Simulation summary

bare anatase TiO2(101), ligand transfer O* + SF4 → O-SF3* + F*, which hands F to a top Ti atom (originally bonded to 5 O), 1.55 nm² cell; HSE06-D3(BJ)//r2SCAN+rVV10 (remark: not checked against measurements; a ligand has nearly transferred in the adsorbed state); adsorption energy of the reactant in the initial state, negative when bound: -0.95 eV